Relaxed structures from a DFT study of a Si vacancy near the interface of SiO2 on 4H-SiC(1-100)

They can include metastable forms and reference structures, such as a clean host or a free molecule. Learned potentials proposed many of the starting structures, and made any amorphous part.

A periodic cell (C160H8O138Si223, charge +1, net moment 1 μB), relaxed in HSE06:
529
Lattice="12.3112 10.0772 0 -12.3112 10.0772 0 -0.1149 0.7693 25.09" pbc="T T T"
Si -4.678 5.167 0.203
Si 4.537 5.275 0.181
C -4.535 7.071 0.222
C 7.776 7.073 0.205
C -7.69 7.189 0.174
C 4.619 7.19 0.163
H -9.257 10.024 0.195
H 3.041 10.026 0.191
Si -4.678 15.243 0.189
Si 4.537 15.354 0.188
Si 1.489 5.29 0.329
C 1.5 7.181 0.255
Si 1.489 15.369 0.329
C 1.504 17.258 0.255
Si -1.553 5.143 0.372
C -1.559 7.035 0.386
Si -1.554 15.22 0.364
C -1.559 17.111 0.374
Si 3.038 2.781 1.131
C -3.15 4.541 1.149
Si -9.241 7.758 1.145
Si -6.132 7.767 1.076
Si 3.069 7.758 1.137
Si 6.179 7.768 1.059
Si 3.036 12.862 1.132
C -3.151 14.616 1.141
C -6.225 14.65 1.06
C 6.084 14.653 1.07
Si -0.004 2.646 1.175
Si -3.114 2.696 1.244
C 0 4.533 1.192
C 3.046 4.675 1.196
Si -3.085 7.754 1.222
Si -0.02 7.756 1.199
Si 9.227 7.754 1.207
C -9.253 9.626 1.218
C -3.103 9.65 1.218
C -0.065 9.635 1.222
C 3.054 9.627 1.214
C -6.126 9.65 1.193
C 6.183 9.652 1.172
C 9.207 9.652 1.195
Si -0.007 12.724 1.179
Si -6.202 12.765 1.156
Si -3.115 12.771 1.249
Si 6.108 12.768 1.153
C -0.003 14.61 1.189
C 3.044 14.753 1.2
Si -0.02 17.834 1.192
C -0.063 19.713 1.211
C 1.542 2.083 2.043
Si -7.704 10.275 2.042
Si 4.608 10.279 2.025
C -7.75 12.174 2.016
C 1.54 12.161 2.047
C 4.56 12.177 2.015
C -1.556 2.079 2.088
Si -10.799 10.267 2.056
Si -4.629 10.264 2.122
Si -1.572 10.262 2.127
Si 1.511 10.269 2.056
Si 7.68 10.265 2.098
Si 10.737 10.261 2.108
C -4.666 12.159 2.089
C -1.556 12.155 2.096
C 7.645 12.162 2.081
Si -6.191 5.216 2.889
Si -3.121 5.211 2.931
Si 6.123 5.212 2.877
C -6.149 7.115 2.877
C 3.067 7.135 2.927
C 6.165 7.112 2.857
Si -3.121 15.285 2.923
C 3.065 17.212 2.934
Si -0.018 5.197 2.96
Si 3.057 5.246 2.955
C -3.09 7.107 2.973
C -0.015 7.098 2.959
Si -0.02 15.275 2.958
Si 3.054 15.326 2.96
C -3.089 17.181 2.957
C -0.015 17.174 2.953
Si -1.559 2.702 3.844
Si 1.524 2.701 3.823
C -4.657 4.595 3.817
C -1.573 4.591 3.83
C 4.597 4.594 3.809
Si -7.697 7.748 3.798
Si -4.633 7.735 3.834
Si 1.526 7.741 3.827
Si 4.622 7.746 3.777
Si 7.679 7.732 3.812
C -10.8 9.631 3.835
C -7.702 9.636 3.824
C 1.514 9.63 3.84
C 4.613 9.636 3.806
Si -7.73 12.78 3.804
Si -4.649 12.779 3.843
Si 1.523 12.782 3.825
Si 4.581 12.785 3.803
Si 7.664 12.784 3.837
C -4.656 14.667 3.809
C -1.574 14.664 3.827
C 4.593 14.674 3.819
Si -1.551 17.805 3.844
Si 1.523 17.819 3.833
C 1.523 4.593 3.85
Si -1.55 7.729 3.853
C -4.619 9.622 3.883
C -1.554 9.618 3.893
C 7.686 9.62 3.851
C 10.749 9.618 3.864
Si -1.561 12.778 3.85
C 1.519 14.669 3.853
Si -0.02 0.181 4.731
C -0.019 2.081 4.719
Si -9.253 10.254 4.71
Si -6.174 10.26 4.725
Si -0.007 10.264 4.746
Si 3.068 10.26 4.684
Si 6.144 10.262 4.7
Si 9.217 10.258 4.738
C -9.258 12.151 4.706
C -6.19 12.153 4.7
C -3.1 12.154 4.735
C -0.018 12.153 4.728
C 3.052 12.15 4.708
C 6.122 12.155 4.693
C 9.21 12.158 4.726
Si -3.083 10.26 4.774
Si -4.644 5.23 5.597
Si -1.569 5.228 5.604
Si 1.514 5.221 5.617
Si 4.602 5.217 5.579
C -7.708 7.117 5.588
C -4.629 7.122 5.614
C -1.554 7.119 5.628
C 1.523 7.118 5.613
C 4.619 7.114 5.564
C 7.683 7.112 5.589
Si -4.643 15.298 5.587
Si -1.568 15.294 5.603
Si 1.508 15.295 5.624
Si 4.591 15.298 5.594
C -1.555 17.185 5.616
C 1.516 17.189 5.617
Si -3.094 2.711 6.496
Si -0.03 2.708 6.488
C -3.1 4.605 6.495
C -0.036 4.606 6.506
C 3.061 4.592 6.492
Si -6.172 7.742 6.486
Si -0.019 7.738 6.502
Si 3.086 7.724 6.454
Si 6.153 7.738 6.463
Si -3.088 7.755 6.513
C -9.259 9.621 6.49
C -6.168 9.629 6.497
C 3.087 9.61 6.464
C 6.156 9.626 6.468
C 9.226 9.628 6.506
Si -9.264 12.774 6.472
Si -6.183 12.775 6.463
Si -3.101 12.781 6.502
Si -0.038 12.772 6.495
Si 3.052 12.77 6.476
Si 6.135 12.781 6.455
C -6.183 14.663 6.465
C -3.102 14.668 6.489
C -0.037 14.658 6.508
C 3.048 14.655 6.506
C 6.124 14.666 6.471
Si -3.092 17.815 6.492
Si -0.025 17.811 6.51
Si 3.06 17.807 6.493
C -0.024 19.702 6.505
C -3.056 9.641 6.563
C 0.002 9.62 6.557
Si 1.576 10.239 7.333
Si 4.627 10.253 7.326
C -7.721 12.15 7.329
C 4.598 12.142 7.317
C -1.555 2.091 7.399
C 1.5 2.078 7.359
Si -10.801 10.257 7.38
Si -7.718 10.253 7.362
Si -4.629 10.265 7.391
Si 7.688 10.263 7.364
Si 10.759 10.265 7.398
C 1.5 12.111 7.375
C -4.646 12.156 7.362
C -1.558 12.173 7.412
C 7.67 12.157 7.35
Si -1.515 10.292 7.479
C 3.095 7.112 8.244
C 6.161 7.109 8.231
Si -6.184 15.295 8.227
Si 6.118 15.297 8.237
Si -0.046 5.235 8.286
Si 3.063 5.204 8.273
Si -3.093 5.251 8.272
C -6.166 7.112 8.255
C -3.073 7.16 8.294
C -0.019 7.167 8.299
Si -3.103 15.296 8.267
Si -0.061 15.283 8.29
Si 3.032 15.265 8.295
C -3.094 17.191 8.269
C -0.039 17.179 8.294
C 3.051 17.169 8.281
Si 1.483 2.695 9.124
C -4.653 4.604 9.095
C 1.491 4.596 9.142
Si -7.697 7.722 9.148
Si 1.57 7.688 9.11
Si 4.653 7.718 9.125
Si 7.684 7.745 9.146
C -7.72 9.608 9.126
C 4.617 9.598 9.081
C 7.686 9.632 9.134
Si -7.724 12.776 9.078
Si -4.664 12.786 9.126
Si 4.584 12.765 9.064
Si 7.665 12.791 9.113
C -4.66 14.671 9.097
Si -1.558 2.72 9.184
C -1.579 4.621 9.213
C 4.609 4.593 9.162
Si -4.636 7.755 9.163
Si -1.556 7.815 9.226
C -10.814 9.624 9.158
C -4.629 9.637 9.157
C 10.758 9.637 9.176
Si 1.423 12.681 9.153
Si -1.59 12.77 9.206
C 1.45 14.596 9.166
C -1.589 14.664 9.224
C 4.596 14.652 9.167
Si -1.579 17.821 9.187
Si 1.506 17.811 9.158
C -1.44 9.744 9.327
Si 3.082 10.189 9.922
C -9.266 12.124 9.908
C 3.022 12.07 9.882
C 6.103 12.143 9.941
Si -9.257 10.223 10.011
Si -6.191 10.263 9.999
Si 6.139 10.265 9.976
Si 9.218 10.278 10.04
C -6.215 12.147 9.959
C -3.148 12.165 10.034
C 9.194 12.164 10.013
C -0.018 2.106 10.109
Si -3.109 10.294 10.079
Si -0.025 20.348 10.088
C -0.114 11.971 10.156
C -0.418 10.429 10.309
Si -4.674 5.239 10.842
Si -4.674 15.315 10.84
Si 1.469 5.248 10.901
C -7.658 7.106 10.931
C -4.645 7.136 10.942
C 4.663 7.116 10.908
C 7.674 7.137 10.928
C 1.509 7.174 10.887
Si 1.458 15.291 10.915
C 1.504 17.187 10.929
Si 4.643 5.221 10.97
Si -1.606 5.271 11.018
C -1.623 7.162 10.993
Si -1.611 15.33 11.021
Si 4.636 15.289 10.975
C -1.611 17.225 10.993
Si -9.291 12.786 11.601
Si 3.013 12.76 11.585
C 3.019 4.607 11.725
Si 3.105 7.7 11.738
Si -0.063 7.831 11.736
C 3.019 9.566 11.69
C -0.113 9.736 11.688
C 6.119 9.678 11.737
Si -6.262 12.758 11.708
Si 6.059 12.753 11.691
C 3.018 14.646 11.719
C -3.202 4.571 11.779
Si -6.153 7.807 11.835
Si 6.171 7.806 11.821
C -9.253 9.565 11.792
C -6.195 9.681 11.763
C -3.13 9.703 11.85
C 9.209 9.702 11.827
Si -3.129 12.774 11.802
Si 9.201 12.769 11.784
C -6.118 14.633 11.847
C -3.21 14.649 11.784
C 6.195 14.622 11.842
Si -0.041 17.832 11.81
Si 3.094 17.765 11.771
Si -0.021 2.771 11.924
C -0.053 4.684 11.924
Si -3.163 7.83 11.883
Si -0.054 12.803 11.938
C -0.067 14.703 11.916
Si -3.146 17.902 11.869
C -0.028 19.701 11.884
C 1.601 2.065 12.647
Si 1.505 10.242 12.573
Si -7.741 10.286 12.648
Si 4.552 10.282 12.577
C 1.594 12.129 12.632
C -7.817 12.18 12.581
C -4.733 12.206 12.638
C 4.497 12.161 12.551
C 7.591 12.201 12.617
C -1.584 2.098 12.705
Si -10.754 10.23 12.69
Si -4.695 10.34 12.679
Si 7.632 10.337 12.654
C -1.617 12.177 12.741
Si -1.598 10.313 12.781
Si 10.752 10.299 12.785
O -3.631 4.941 13.132
O -3.634 15.031 13.134
O 3.272 6.945 13.189
O -0.042 7.185 13.245
O 3.261 16.981 13.216
O -0.085 17.157 13.303
Si 2.977 5.356 13.429
O 6.374 7.513 13.447
Si 2.969 15.393 13.428
O -5.943 7.509 13.46
O -3.361 7.571 13.509
Si -5.173 14.534 13.514
Si 7.139 14.521 13.508
O -3.355 17.656 13.497
Si 0.076 5.587 13.597
Si 0.063 15.562 13.61
H -1.656 2.482 13.732
H -1.693 12.562 13.765
O 2.105 2.553 13.921
O 2.116 12.561 13.916
O -5.021 12.924 13.871
O 7.295 12.908 13.855
H 4.505 9.782 13.966
O 1.632 9.639 14.077
H -7.698 9.845 14.055
Si 3.753 12.84 14.096
Si -8.567 12.874 14.113
O 1.552 5.3 14.169
O -10.586 9.736 14.221
O -4.728 9.732 14.19
O 7.582 9.736 14.166
O 1.547 15.293 14.17
O 3.984 4.423 14.3
Si -4.676 8.106 14.338
Si 7.643 8.11 14.327
O -1.481 9.815 14.335
O 3.987 14.463 14.289
O 10.805 9.838 14.353
O -5.7 5.116 14.839
O -0.921 5.201 14.805
O -0.935 15.148 14.803
O -5.683 15.213 14.847
O -8.133 12.181 15.476
O 4.212 12.168 15.459
Si 1.74 9.004 15.57
O 2.773 7.75 15.693
O 2.783 17.835 15.742
Si 1.757 19.098 15.669
O -4.674 7.835 15.928
O 7.652 7.847 15.919
O 0.228 8.536 15.932
Si -1.136 9.418 15.876
Si -1.133 19.52 15.886
O 0.228 18.633 15.957
O -1.263 3.146 16.411
Si -0.96 4.736 16.36
O -7.243 6.422 16.445
O 5.052 6.42 16.423
Si -0.989 14.758 16.373
Si 6.098 15.249 16.368
Si -6.217 15.257 16.368
O -1.311 13.176 16.465
O -2.368 8.686 16.585
O 2.292 10.139 16.6
O -2.361 18.79 16.606
Si -8.327 7.542 16.825
Si 3.961 7.535 16.793
O -10.026 10.113 16.753
O -0.811 10.704 16.774
O 11.508 10.744 16.761
Si -8.115 12.931 16.912
Si 4.189 12.926 16.893
O -6.826 13.875 16.94
O 4.598 9.033 17.038
O 5.471 13.879 16.953
O 2.96 3.876 17.097
O 0.465 4.968 17.13
O -2.177 5.467 17.108
O -7.685 9.039 17.075
O 2.937 13.932 17.069
O 0.436 15.003 17.14
O -2.202 15.535 17.08
O -4.881 5.275 17.222
Si -3.814 8.366 17.236
Si 8.502 8.374 17.236
O -4.907 15.382 17.251
Si -0.614 2.078 17.443
Si -0.624 12.111 17.468
Si 3.555 10.162 17.635
O 0.932 2.46 17.704
Si -8.712 10.162 17.712
O 0.926 12.499 17.701
Si 1.537 3.957 17.836
Si 1.524 14 17.831
O 4.155 11.648 17.888
O -8.123 11.66 17.916
Si -3.523 5.543 18.003
O -4.531 9.652 17.967
O 7.769 9.653 17.965
Si -3.528 15.626 18.002
O 3.243 7.113 18.185
O 3.265 17.202 18.218
O -3.652 7.151 18.329
O -3.637 17.235 18.327
O -1.287 2.176 18.901
O -1.275 12.207 18.933
O -3.46 4.381 19.145
O 3.109 9.605 19.09
O -3.451 14.455 19.136
O -9.098 9.614 19.186
O 1.814 4.359 19.372
O 1.81 14.401 19.367
Si 3.307 8.047 19.511
Si -4.304 10.217 19.506
Si 8.005 10.219 19.503
Si -8.969 8.036 19.557
O -2.737 9.799 19.649
O 9.573 9.8 19.637
O -4.433 11.877 19.784
O 7.875 11.878 19.785
O 4.788 7.847 20.117
O -7.5 7.779 20.164
Si -3.77 13.346 20.308
Si 8.541 13.343 20.313
O 2.074 7.645 20.445
O -0.621 8.189 20.37
O -0.617 18.263 20.369
Si -1.039 2.191 20.503
O -5.312 9.328 20.47
O 7 9.331 20.471
Si -1.041 12.258 20.534
O 2.081 17.726 20.46
Si -1.65 9.395 20.769
Si -1.644 19.477 20.752
Si 1.206 4.36 20.868
Si 1.209 14.428 20.867
O 0.19 3.111 20.989
O 11.526 10.752 21.023
O 0.187 13.184 21.011
O 0.411 15.836 21.046
O -2.412 2.818 21.074
O 0.403 5.763 21.058
Si 0.615 7.37 21.07
Si -6.206 8.08 21.076
Si 6.082 8.09 21.051
O -0.8 10.747 21.07
O -2.417 12.902 21.082
Si 0.618 17.445 21.072
O 6.894 6.69 21.232
O -5.378 6.693 21.259
O -4.544 14.282 21.425
O 7.777 14.272 21.442
O 2.425 4.154 21.952
O -2.634 8.982 21.974
O 9.689 9.002 21.967
O 2.43 14.232 21.951
Si -4.516 5.657 22.175
Si -4.535 15.747 22.153
O -3.098 16.531 22.338
O -3.076 6.432 22.372
O -6.817 8.361 22.54
O 5.469 8.353 22.517
O 0.641 7.906 22.582
O 0.642 17.976 22.586
Si -2.934 7.893 23.092
O -9.364 8.977 23.146
O 2.938 8.988 23.147
Si -2.94 17.982 23.074
Si 2.74 4.509 23.499
Si 2.742 14.588 23.5
Si -7.826 8.934 23.635
Si 4.479 8.937 23.623
O -4.997 5.476 23.729
Si 1.41 8.796 23.663
O -11.538 10.301 23.706
O 0.767 10.303 23.715
O -5 15.561 23.712
Si 1.417 18.87 23.661
O 4.09 5.418 23.765
O -7.332 10.494 23.777
O 4.982 10.495 23.757
O 4.092 15.496 23.771
O 1.459 5.42 23.924
O -4.301 8.24 23.942
O 8.004 8.249 23.926
O -1.812 10.939 23.93
O 10.505 10.949 23.916
O -4.652 10.969 23.9
O 7.66 10.984 23.881
O 1.46 15.497 23.924
H -1.621 15.574 24.042
H -1.619 5.497 24.052
O -1.658 8.111 24.073
O -1.665 18.185 24.06
Si -0.318 1.036 24.584
O 2.863 3.265 24.577
Si -0.325 11.112 24.594
Si -6.125 11.19 24.588
Si 6.186 11.197 24.57
Si -3.231 11.279 24.638
Si 9.083 11.287 24.621
O 2.86 13.344 24.578
O -0.082 2.652 24.789
O -0.089 12.727 24.795
O -6.336 12.798 24.772
O 5.968 12.802 24.767
O -3.219 12.899 24.843
O 9.094 12.906 24.835
